| formula | system | theory | remark | result |
|---|---|---|---|---|
| hydroxylated α-cristobalite SiO2(101) (single silanols, 4.9 OH/nm²) | band of the O-H stretch of weakly hydrogen-bonded OH bonded to Si (one mode per cell) at the reacting site before the step Al-O-H* + Hf(NMe2)4 → Al-O-Hf(NMe2)3* + HNMe2 (earlier: AlMe3 monomer binds at O-H and loses Me as CH4, then H2O replaces the grafted group's Me with OH, releasing CH4 (twice)), 1.6 nm² supercell | rev-vdW-DF2 | such values missed their lab check in r2SCAN+rVV10 | harmonic wavenumber 3652 cm-1 |
| gallium mononitride | Cd–Ca defect pair (Cd_{Ga}–Ca_{Ga}), charge +1, spin 3/2, about C1 symmetry, nucleus: Ga with 4 N at 1.92 to 1.96 Å, 1.96 Å from the atom with the most spin, the lower in isotropic coupling's size of 2 such | hybrid DFT (HSE06) | a state with opposed spins is lower; the ground state is unsure; the isotropic part lacks core polarization | principal ⁶⁹Ga hyperfine value (smallest in size) -31.5 MHz; principal ⁶⁹Ga hyperfine value (middle in size) -32.9 MHz; principal ⁶⁹Ga hyperfine value (largest in size) -33.6 MHz |
| 4H-carborundum | Mg–B defect pair (Mg_{Si}–B_{C}), on the quasi-cubic site of C and the quasi-cubic site of Si, net spin 1 μB at charge -2 and 0 μB at charge -3 | DD-r²SCAN | the pair isn't bound at some charges | mass-weighted displacement ΔQ between the charge states (-2/-3) 0.72 amu^½ Å; largest displacement of an atom between the charge states (-2/-3) 0.06 Å |
| isolated Nb adatom on the bare ZrN(100) surface | - | RPBE | the same calculation in r2SCAN+rVV10 missed its lab check on barriers; the program warned about an electronic state | hopping diffusion barrier in the easiest direction 1.142 eV |
| Ta substituting for Mo in an isolated 2H-MoS2 monolayer biaxially compressed by 2% | - | hybrid DFT (HSE06) | such sites, shapes and spins missed their lab check | distance from the Ta atom to its nearest neighbour, S (charge +1) 2.41 Å; Bader charge of the Ta atom (charge +1) 1.88 e; net spin moment (charge 0) 1 μB; distance from the Ta atom to its nearest neighbour, S (charge 0) 2.40 Å; Bader charge of the Ta atom (charge 0) 1.86 e; net spin moment (charge -1) 0.0 μB |
| vitreous GeS2 | one CO molecule, bottleneck of one cell, d(center–nearest atom) = 2.46 Å in the unperturbed host, guest–host d_min = 3.00 Å for O···S | rev-vdW-DF2 on r²SCAN+rVV10 geometries | not checked against measurements; a learned potential made the glass | barrier to permeation (highest point of the easiest path through the glass, relative to the free gas) 0.41 eV; barrier to diffusion (highest point of the easiest path through the glass, relative to the lowest site) 0.53 eV |
| Al(CH3CH(CH2)CH3)2(MeCp) adsorbed on Al-terminated D023-ZrAl3(110) | - | r²SCAN+rVV10//rev-vdW-DF2 | the same calculation in rev-vdW-DF2 missed its lab check on binding energies | harmonic free energy of adsorption at 10 Pa (200 °C) 0.17 eV; harmonic free energy of adsorption at 10 Pa (300 °C) 0.49 eV; harmonic free energy of adsorption at 10 Pa (400 °C) 0.80 eV |
| CH3CH2OH adsorbed on Ru(0001) precovered with 3.1 Me-amd per nm² | 1.59 nm² cell, Me-amd: N,N'-dimethylacetamidinate | rev-vdW-DF2 | - | longest C-H bond length within the adsorbate 1.11 Å; C-C bond length within the adsorbate 1.52 Å; C-O bond length within the adsorbate 1.43 Å; O-H bond length within the adsorbate 1.00 Å |